Simulation summary

Q: What does LAK on r2SCAN geometries give for a Ga atom (bonded to 4 O; 3.31 Å from the defect) at interstitial H (charge -1; as H on metal; nearest metals Ga at 1.6 Å, Ga at 2.5 Å, Ga at 2.8 Å, Ga at 3.0 Å and Ga at 3.3 Å) in amorphous Ga-Zn mixed oxide with a molar Ga-to-Zn ratio of 5:1 (remark: such values missed their lab check; a learned potential made the glass; usually not the lowest form at this charge; the sign means little, as η is near 1)?
A: The nuclear quadrupole coupling constant C_Q of ⁷¹Ga is -7.0 MHz.

Q: What does HSE06 on r2SCAN geometries give for a Ga atom (bonded to 4 O; 2.71 Å from the defect) at interstitial H (charge -1; as a hydroxyl; nearest metals In at 2.6 Å, In at 2.6 Å, Ga at 2.7 Å, Zn at 2.8 Å and In at 3.1 Å) in amorphous In-Ga-Zn-O (In:Ga:Zn = 3:1:2) (remark: such values missed their lab check; a learned potential made the glass; it may ionize in a larger cell; metals trap two of the electrons, and in HSE06 such forms are almost never as stable as charge +1)?
A: The nuclear quadrupole coupling constant C_Q of ⁷¹Ga is -8.1 MHz.

Task: estimate the HSE06 on r2SCAN geometries result for a Ga atom (bonded to 4 O; 3.40 Å from the defect) at an O vacancy (charge +2; the missing O was bonded to 1 In, 1 Ga and 2 Zn; nearest metals Zn at 2.4 Å, Zn at 2.4 Å, Ga at 2.6 Å, Zn at 3.3 Å and Ga at 3.4 Å) in amorphous In-Ga-Zn oxide (In:Ga:Zn = 1:1:2) (remark: such values missed their lab check; a learned potential made the glass; includes a lasting rearrangement of the glass).
Answer: nuclear quadrupole coupling constant C_Q of ⁷¹Ga 37.1 MHz

Q: What does HSE06 on r2SCAN geometries give for a Ga atom (bonded to 4 O at 1.81 to 1.88 Å) (the lower in coupling of 2 such) in amorphous In-Ga-Zn-O (In:Ga:Zn = 2:2:1) (defect-free, melt-quenched sample 6) (remark: such values missed their lab check; a learned potential made the glass)?
A: The nuclear quadrupole coupling constant C_Q of ⁷¹Ga is -17.6 MHz.

Task: estimate the r2SCAN meta-GGA result for a Ga atom (bonded to 4 O; 2.93 Å from the defect) at interstitial H (charge -1; as a hydroxyl; nearest metals Zn at 2.3 Å, In at 2.6 Å, Zn at 2.9 Å, In at 2.9 Å and Ga at 2.9 Å) in low-density a-InGaZnO$_4$ (ρ = 5.53 g/cm³) (remark: such values missed their lab check; a learned potential made the glass; metals trap two of the electrons, and in HSE06 such forms are almost never as stable as charge +1).
Answer: nuclear quadrupole coupling constant C_Q of ⁷¹Ga -14.0 MHz and asymmetry η$_Q$ of the quadrupole coupling tensor 0.48

Q: What does r2SCAN with semicore states give for a Ga atom (bonded to 5 O at 1.85 to 2.07 Å) (the higher in coupling of 2 such) in amorphous In-Ga-Zn-O (In:Ga:Zn = 4:1:1) (defect-free, melt-quenched sample 2) (remark: such values missed their lab check; a learned potential made the glass)?
A: The nuclear quadrupole coupling constant C_Q of ⁷¹Ga is -12.6 MHz.

Task: estimate the r2SCAN meta-GGA result for a Ga atom (bonded to 4 O at 1.83 to 1.87 Å) (the highest in coupling of 4 such) in amorphous In-Ga-Zn-O (In:Ga:Zn = 1:4:1) (defect-free, melt-quenched sample 1) (remark: such values missed their lab check; a learned potential made the glass).
Answer: nuclear quadrupole coupling constant C_Q of ⁷¹Ga 19.5 MHz and asymmetry η$_Q$ of the quadrupole coupling tensor 0.57

Q: What does r2SCAN meta-GGA give for a Ga atom (neighbours O at 1.80, 1.81 and 1.81 Å; H at 1.72 Å; nearest metal Zn at 2.97 Å; 1.72 Å from the defect) at an O vacancy holding one H (charge -1; as H on metal; the missing O was bonded to 2 In, 1 Ga and 1 Zn; nearest metals Ga at 1.8 Å, In at 1.9 Å, Zn at 2.6 Å, In at 3.0 Å and Ga at 3.6 Å) in amorphous In-Ga-Zn-O (In:Ga:Zn = 1:3:2) (remark: such values missed their lab check; a learned potential made the glass; it may ionize in a larger cell; metals trap two of the electrons, and in HSE06 such forms are almost never as stable as charge +1)?
A: The nuclear quadrupole coupling constant C_Q of ⁷¹Ga is 26.1 MHz and the asymmetry η$_Q$ of the quadrupole coupling tensor is 0.34.

Q: What does LAK on r2SCAN geometries give for a Ga atom (bonded to 5 O; 2.89 Å from the defect) at interstitial H (charge -1; as a hydroxyl; nearest metals Ga at 2.4 Å, Ga at 2.6 Å, Ga at 2.7 Å, Ga at 2.8 Å and Ga at 2.9 Å) in amorphous Ga$_2$O$_3$ (a-Ga$_2$O$_3$) (remark: such values missed their lab check; a learned potential made the glass; metals trap two of the electrons, and in HSE06 such forms are almost never as stable as charge +1; includes a lasting rearrangement of the glass)?
A: The nuclear quadrupole coupling constant C_Q of ⁷¹Ga is 13.4 MHz.

Task: estimate the r2SCAN meta-GGA result for a Ga atom (bonded to 4 O; to 5 O without the defect; 2.16 Å from the defect) at an O vacancy (charge +2; the missing O was bonded to 3 Ga; nearest metals Ga at 2.0 Å, Ga at 2.2 Å, Ga at 2.3 Å, Ga at 3.2 Å and Ga at 3.9 Å) in amorphous In-Ga oxide (In:Ga = 1:5) (remark: such values missed their lab check; a learned potential made the glass).
Answer: nuclear quadrupole coupling constant C_Q of ⁷¹Ga -8.2 MHz and asymmetry η$_Q$ of the quadrupole coupling tensor 0.80

Q: What does r2SCAN with semicore states give for a Ga atom (bonded to 4 O at 1.78 to 1.87 Å) in amorphous In-Ga-Zn-O (In:Ga:Zn = 1:1:4) (defect-free, melt-quenched sample 4) (remark: such values missed their lab check; a learned potential made the glass)?
A: The nuclear quadrupole coupling constant C_Q of ⁷¹Ga is -18.5 MHz.

Task: estimate the HSE06 on r2SCAN geometries result for a Ga atom (bonded to 4 O; 2.92 Å from the defect) at interstitial H (charge -1; as H on metal; nearest metals In at 1.8 Å, In at 2.1 Å, Ga at 2.9 Å, In at 3.0 Å and Ga at 3.4 Å) in amorphous In-Ga-Zn oxide (In:Ga:Zn = 2:3:1) (remark: such values missed their lab check; a learned potential made the glass; usually not the lowest form at this charge).
Answer: nuclear quadrupole coupling constant C_Q of ⁷¹Ga 12.8 MHz

Task: estimate the r2SCAN meta-GGA result for a Ga atom (bonded to 4 O; 3.27 Å from the defect) at an O vacancy (charge +2; the missing O was bonded to 3 Ga; nearest metals Ga at 2.2 Å, Ga at 2.2 Å, Ga at 2.8 Å, Ga at 3.3 Å and Zn at 3.4 Å) in amorphous Ga-Zn oxide (Ga:Zn = 2:1) (remark: such values missed their lab check; a learned potential made the glass; includes a lasting rearrangement of the glass).
Answer: nuclear quadrupole coupling constant C_Q of ⁷¹Ga 19.1 MHz and asymmetry η$_Q$ of the quadrupole coupling tensor 0.66

Q: What does r2SCAN meta-GGA give for a Ga atom (bonded to 4 O; 3.30 Å from the defect) at an O vacancy holding one H (charge +1; as H on metal; the missing O was bonded to 4 Ga; nearest metals Ga at 1.8 Å, Ga at 2.0 Å, Ga at 2.2 Å, Ga at 2.2 Å and Ga at 3.3 Å) in amorphous In-Ga mixed oxide with a molar In-to-Ga ratio of 1:2 (remark: such values missed their lab check; a learned potential made the glass)?
A: The nuclear quadrupole coupling constant C_Q of ⁷¹Ga is -20.1 MHz and the asymmetry η$_Q$ of the quadrupole coupling tensor is 0.51.

Task: estimate the LAK on r2SCAN geometries result for a Ga atom (bonded to 4 O at 1.79 to 1.90 Å) in amorphous In-Ga-Zn-O (In:Ga:Zn = 2:1:1) (defect-free, melt-quenched sample 5) (remark: such values missed their lab check; a learned potential made the glass).
Answer: nuclear quadrupole coupling constant C_Q of ⁷¹Ga 16.5 MHz

Q: What does r2SCAN meta-GGA give for a Ga atom (neighbours O at 1.83, 1.85, 1.87 and 1.87 Å; nearest metal Zn at 2.87 Å; 2.39 Å from the defect) at interstitial H (charge +1; as a hydroxyl; nearest metals Ga at 2.4 Å, Zn at 2.7 Å, In at 2.7 Å, Ga at 2.8 Å and In at 3.0 Å) in amorphous In-Ga-Zn-O (In:Ga:Zn = 1:2:1) (remark: such values missed their lab check; a learned potential made the glass)?
A: The nuclear quadrupole coupling constant C_Q of ⁷¹Ga is 22.7 MHz and the asymmetry η$_Q$ of the quadrupole coupling tensor is 0.67.

Q: What does HSE06 on r2SCAN geometries give for a Ga atom (bonded to 4 O; 3.97 Å from the defect) at an O vacancy (charge +2; the missing O was bonded to 4 Zn; nearest metals Zn at 2.2 Å, Zn at 2.6 Å, Zn at 3.0 Å, Ga at 3.1 Å and Zn at 3.2 Å) in amorphous Ga-Zn mixed oxide with a molar Ga-to-Zn ratio of 1:2 (remark: such values missed their lab check; a learned potential made the glass)?
A: The nuclear quadrupole coupling constant C_Q of ⁷¹Ga is 10.9 MHz.

Q: What does r2SCAN meta-GGA give for a Ga atom (bonded to 5 O; 3.66 Å from the defect) at an O vacancy (charge +2; the missing O was bonded to 3 In; nearest metals In at 2.3 Å, In at 2.4 Å, In at 2.7 Å, Ga at 3.0 Å and Zn at 3.1 Å) in amorphous In-Ga-Zn oxide (In:Ga:Zn = 4:2:3) (remark: such values missed their lab check; a learned potential made the glass; includes a lasting rearrangement of the glass)?
A: The nuclear quadrupole coupling constant C_Q of ⁷¹Ga is 7.3 MHz and the asymmetry η$_Q$ of the quadrupole coupling tensor is 0.73.

Task: estimate the LAK on r2SCAN geometries result for a Ga atom (bonded to 4 O; 3.05 Å from the defect) at an O vacancy holding two H (charge 0; as two H on metals; the missing O was bonded to 2 In, 1 Ga and 1 Zn; nearest metals Zn at 1.9 Å, Ga at 2.1 Å, In at 2.5 Å, In at 3.1 Å and In at 3.6 Å) in amorphous In-Ga-Zn-O (In:Ga:Zn = 3:2:1) (remark: such values missed their lab check; a learned potential made the glass; the sign means little, as η is near 1).
Answer: nuclear quadrupole coupling constant C_Q of ⁷¹Ga -16.7 MHz